We ran ωB97M-V//r²SCAN+rVV10 on the reaction Al* + Hdmae(g) → Al(dmae)* + H* (on O) (dmae = 2-dimethylaminoethoxide) at a top Al atom (originally bonded to 3 O) on bare (0001) face of alpha-phase Al2O3 (1.37 nm² cell) (remark: not checked against measurements) and found that its reaction energy of the ligand uptake step is -3.57 eV.